Calculated properties

## AgCuAl₂(112̄0) (P6̄m2), 7.1 Å slab
PBEsol results
mean nearest-neighbour distance: 2.516 Å
separation of the film's two opposite outermost atomic planes: 5.736 Å
min. internuclear distance: 2.385 Å

## Al₄P₂AsSb(010) (Cm), 6.1 Å slab
PBE results
mean nearest-neighbour distance: 2.414 Å
separation of the film's two opposite outermost atomic planes: 4.935 Å
min. internuclear distance: 2.336 Å

## AlNbO₄(010) (Cmmm), 9.9 Å slab
PBE results
mean nearest-neighbour distance: 1.919 Å
separation of the film's two opposite outermost atomic planes: 9.112 Å
min. internuclear distance: 1.868 Å

## MgZnSSe(112̄0) (P3m1), 8.1 Å slab
PBE results
mean nearest-neighbour distance: 2.372 Å
separation of the film's two opposite outermost atomic planes: 6.467 Å
min. internuclear distance: 2.264 Å

## LiO4I (I41/a), sheet, 2 layers
PBE+D3(BJ) results
mean nearest-neighbour distance: 1.843 Å
thickness d from the bottommost to the topmost atom: 4.987 Å
average spacing between adjacent layers: 2.987 Å

## ordered Hf₀.₅Ti₀.₅Ge(010) (Amm2), 5.7 Å slab
PBEsol results
mean nearest-neighbour distance: 2.663 Å
separation of the film's two opposite outermost atomic planes: 4.115 Å
min. internuclear distance: 2.596 Å

## Ta₃B₂(100) (P4/mbm), 6.2 Å slab
PBE results
mean nearest-neighbour distance: 2.141 Å
separation of the film's two opposite outermost atomic planes: 4.952 Å
min. internuclear distance: 1.781 Å

## Sb4S3Te3 (Cm), (010) surface, 4.1 Å film
PBEsol results
mean nearest-neighbour distance: 2.546 Å
separation of the film's two opposite outermost atomic planes: 4.454 Å
min. internuclear distance: 2.405 Å

## AlSnN2Br (I-4m2), (100) surface, 3.7 Å film
PBEsol results
mean nearest-neighbour distance: 1.947 Å
separation of the film's two opposite outermost atomic planes: 5.371 Å
min. internuclear distance: 1.750 Å

## ordered In₀.₅Ga₀.₅Se (P3m1), nanosheet, 4 layers thick
PBE+D3(BJ) results
mean nearest-neighbour distance: 2.572 Å
thickness d from the bottommost to the topmost atom: 29.57 Å
average spacing between adjacent layers: 8.110 Å

## BiSbTe₃ (R3m), nanosheet, 3 layers thick
PBE+D3(BJ) results
mean nearest-neighbour distance: 3.058 Å
thickness d from the bottommost to the topmost atom: 27.65 Å
average spacing between adjacent layers: 10.10 Å

## NaLaO₂(112̄0) (R3̄m), 5.5 Å slab
PBEsol results
mean nearest-neighbour distance: 2.318 Å
separation of the film's two opposite outermost atomic planes: 3.533 Å
min. internuclear distance: 2.238 Å